Calculated properties

| crystal | symmetry | theory | result |
|---|---|---|---|
| MnSc3Se6 | R3 | r²SCAN | mean Bader charge (Mn) 1.23 e; mean Bader charge (Sc) 1.80 e; mean Bader charge (Se) -1.11 e |
| La4IrPtAg2 | P2/m | r²SCAN | nearest neighbours (La–Ir) 2.89 Å; nearest neighbours (La–Pt) 2.96 Å; nearest neighbours (La–Ag) 3.20 Å |